Q: What does DFT-LDA give for AuGeIn2Sr in I4mm (remark: doubtful: it includes the strain energy of another functional's geometry)?
A: The formation energy is -0.5 eV/atom.

When Fe3Se4 (γ) is measured, the formation enthalpy is -212.1 kJ/mol (298.15 K, direct synthesis calorimetry).
Task: estimate the r²SCAN result for Fe3Se4 in Fd-3m (remark: not the ground state).
Answer: formation energy -0.2 eV/atom